First-principles data

With PBEsol, we obtain for a (111) film of Mg2Ge (about 11 Å thick) a CBM depth below vacuum of 2.88 eV.

Calculations on the (0001) face of ilmenite-type MnNiO3 (t_film = 9.1 Å) with PBEsol (remark: not the ground state; doubtful: it includes the strain energy of another functional's geometry) yield a surface energy per unit area of 1.03 J/m2.